the gas-phase reaction HfCpCl3 + SiCl(OSiH3)3 → HfCl4 + Si(OSiH3)3(cyclo[CHCHCHCHCH]), second reactant: a molecular model of a chloride; surface modeled: silica | transition-state theory with Eckart tunneling on ωB97M-V//ωB97X-D3(BJ) (remark: not checked against measurements) | high-pressure-limit log₁₀(reaction efficiency per collision) at 100 °C: -36.8 | high-pressure-limit log₁₀(reaction efficiency per collision) at 200 °C: -30.9 | high-pressure-limit log₁₀(reaction efficiency per collision) at 300 °C: -27.0 | high-pressure-limit log₁₀(reaction efficiency per collision) at 400 °C: -24.2
otherwise hydrogen-terminated Si(110) surface, reaction SiH4(g) → SiH3* + H* (dissociative adsorption) at two top atoms that surface each other across a trough (bare Si and bare Si), 1.25 nm² supercell | transition-state theory on rev-vdW-DF2//r2SCAN+rVV10 (remark: r2SCAN+rVV10 missed its lab check on barriers; a barrierless path may exist) | log₁₀ of the rate of crossing the barrier from the gas, per free site, in s⁻¹, at p = 1 Torr and T = 400 °C: 4.4 | log₁₀ of the rate of crossing the barrier from the gas, per free site, in s⁻¹, at p = 1 Torr and T = 600 °C: 4.3 | log₁₀ of the rate of crossing the barrier from the gas, per free site, in s⁻¹, at p = 1 Torr and T = 800 °C: 4.3 | log₁₀ of the rate of crossing the barrier from the gas, per free site, in s⁻¹, at p = 1 Torr and T = 1000 °C: 4.3
hexagonal LuAuSi (lutetium gold silicide) (P-6m2), DFT-r2SCAN optimised crystal structure | PBEsol + Boltzmann transport with a constant mean free path (remark: not checked against measurements) | three-axis average of the transverse orbital MR at a field-mean free path product of 100 T nm: 1.5 % | three-axis average of the transverse orbital MR at a field-mean free path product of 1000 T nm: 77 % | longitudinal orbital MR ratio [ρ(B) − ρ(0)]/ρ(0) at Bℓ = 100 T nm, three-axis mean: 0.21 % | longitudinal orbital MR ratio [ρ(B) − ρ(0)]/ρ(0) at Bℓ = 1000 T nm, three-axis mean: 4.3 %
a free-standing (010) film of 7 cation layers cut from polar orthorhombic (Pca21) HfO2, polar axis c, bare | r2SCAN+rVV10 (remark: not checked against measurements) | separation of cation layers 1 and 2 (layer 1 at the face with the higher vacuum level): 2.250 Å | separation of cation layers 2 and 3 (layer 1 at the face with the higher vacuum level): 2.692 Å | separation of cation layers 3 and 4 (layer 1 at the face with the higher vacuum level): 2.315 Å | separation of cation layers 4 and 5 (layer 1 at the face with the higher vacuum level): 2.688 Å | separation of cation layers 5 and 6 (layer 1 at the face with the higher vacuum level): 2.277 Å | separation of cation layers 6 and 7 (layer 1 at the face with the higher vacuum level): 2.823 Å
MoOBr2* → MoBr2* + O* on the Si-terminated tetragonal MoSi2(112) surface | rev-vdW-DF2 (remark: this method puts whole depositions too far uphill) | reaction energy E_rxn, non-interacting separate adsorbates: -0.62 eV
SiF2* → SiF* + F* on Ir(211) | harmonic transition-state theory on RPBE//rev-vdW-DF2 | log10(k1/s⁻¹), forward step, T = 200 °C: 2.6 | log10(k1/s⁻¹), forward step, T = 300 °C: 4.3 | log10(k1/s⁻¹), forward step, T = 400 °C: 5.5 | common logarithm of the rate constant of the back reaction in s⁻¹ per site, at 300 °C and unit coverages: 6.3 | log10 of the reaction probability per incident gas molecule at 300 °C: 0.0
bare Ru(0001) slab, Ta atom (bonded to 5 N, and to 2 Ru of the surface) of intact adsorbed Ta(NMe2)5, coverage = 0.99/nm2 | RPBE ΔSCF on r2SCAN+rVV10 geometries (remark: not checked against measurements; at best metastable, as a reacted form is lower; less sure for a transition metal in a compound) | core-level Ta 4f7/2 binding-energy shift (relative to Ta bonded to 5 N in gaseous Ta(NMe2)5, after adding the adsorbate-free surface's work function): -0.10 eV
Si0.5Ge0.5(100)-(2×1) slab with every dimer atom bonded to a single H, etch step (*Ge)2(*SiH)GeH + Cl2(g) → (*Ge)(*SiH)GeHCl + *GeCl (Cl2 breaking the Ge-Ge back bond), 1.22 nm² supercell | HSE06-D3(BJ)//r2SCAN+rVV10 (remark: not checked against measurements; one random arrangement of the alloy) | adsorption energy of the unreacted molecule (negative = exothermic): -0.30 eV | reaction energy referenced to the separated reactants: -1.79 eV
Al2O3 on cation-terminated In0.5Ga0.5As(001), As atom (bonded to 2 Ga at 2.42 to 2.49 Å and 2 In at 2.64 to 2.66 Å; 4.0 Å from the defect's centre; 7.8 Å into the In0.5Ga0.5As from the interface) at an As vacancy (charge +1; 7.9 Å into the In0.5Ga0.5As from the interface) in a stack | PBEsol ΔSCF on HSE06 geometries (remark: atoms' shifts narrowly missed their lab check; one small model of the interface; the alloy is an ordered stand-in) | As 3d chemical shift relative to the same atom in the absence of the defect: 0.34 eV | initial-state As 3d binding energy shift relative to the same atom in the defect-free structure: 0.37 eV | As 3d ΔBE, final-state part (with defect minus without, same atom): -0.03 eV
gas-phase reaction Zr(OtBu)4 + H2S → Zr(OtBu)3(SH) + tBuOH | PBE0-D3(BJ) (remark: not checked against measurements; the saddle lies below the separated products; the barrier from the reactants' complex may be much higher) | single-step enthalpy barrier at 298 K from separated reactants: -4.2 kJ/mol | entropy of the transition state relative to the separated reactants at 298 K and 1 bar, single step: -197 J/(mol K)
an isolated pair of neutral Li and Sc atoms, lowest electronic state found | scalar-relativistic r2SCAN | energy of the highest occupied orbital at an internuclear distance of 0.3 Å: -3.55 eV | energy of the highest occupied orbital at an internuclear distance of 0.35 Å: -3.56 eV | energy of the highest occupied orbital at an internuclear distance of 0.4 Å: -3.40 eV | energy of the highest occupied orbital at an internuclear distance of 0.45 Å: -3.10 eV | energy of the highest occupied orbital at an internuclear distance of 0.5 Å: -2.73 eV | energy of the highest occupied orbital at an internuclear distance of 0.6 Å: -4.19 eV
beta-silicon nitride, Si-site Pd (PdSi), N↑ − N↓ equivalent to 2 μB at q = 0 and 3 μB at q = -1 | DD-r2SCAN (remark: the spin is unsure) | configuration-coordinate difference ΔQ between the q = 0 and q = -1 equilibrium geometries: 1.86 amu^½ Å | maximum atomic displacement between charge states 0 and -1: 0.15 Å
aqueous-phase scission of the silicon–germanium bond in SiHF2-GeH3 (a molecular model for SiGe) by the F⁻ ion, with 3 extra explicit water molecules and 1 M etchant, via an associative route | DLPNO-CCSD(T)/CBS//B3LYP-D4 plus ωB97M-V/SMD solvation (remark: this method missed its lab check) | free energy of the pre-reaction complex with respect to the isolated reactants at 25 °C: 49.3 kJ/mol | relative Gibbs energy of intermediate 1 (adduct, 25 °C, separated reactants = 0): -9.1 kJ/mol | ΔG(IM2) relative to isolated reactants (adduct, T = 25 °C): 26.1 kJ/mol | ΔG‡ for Si-Ge bond cleavage via TS3 measured from the separated reactants at 25 °C: 35.2 kJ/mol | INT3 free energy at 25 °C referenced to infinitely separated reactants (after bond scission, with a new group on the reaction center): 14.8 kJ/mol | free energy of the product complex with respect to the isolated reactants at 25 °C: -113.4 kJ/mol
amorphous In-Ga oxide (In:Ga = 1:5), O atom (bonded to 2 Ga; to 1 In and 2 Ga without the defect; 2.36 Å from the defect) at an O vacancy (charge +2; the missing O was bonded to 3 Ga; nearest metals Ga at 2.0 Å, Ga at 2.2 Å, Ga at 2.3 Å, Ga at 3.2 Å and Ga at 3.9 Å) | LAK on r2SCAN geometries (remark: such values missed their lab check; a learned potential made the glass) | nuclear quadrupole coupling constant C_Q of ¹⁷O: -5.71 MHz
tungstenite (tungsten disulfide) (P63/mmc), W-site La (LaW), chemical potentials referenced to the elemental phases | rev-vdW-DF2 with HSE06 band edges (remark: not converged with the cell's size; not checked against measurements) | formation energy (EF = Eg/2): 1.84 eV | favored charge state for the Fermi level at the gap center: -2 e
polar orthorhombic (Pca21) ZrO2 with Mn on 6.25% of the cation sites and compensating vacancies on 3.12% of the O sites, stress-free, one quasi-random Zr30Mn2O62 cell, uniform polarization reversal with the polar and spacer layers swapping roles | r2SCAN (remark: not checked against measurements) | activation barrier for ferroelectric switching: 46.8 meV per formula unit | end-point energy difference of the switching path (final minus initial) at fixed dopant arrangement: 38.8 meV per formula unit | Psp (half the switching charge along c): 45.2 μC/cm²